r²SCAN run on LiCaBN2 in I-4m2, #119 finished: effective mass of electrons = 0.54 m0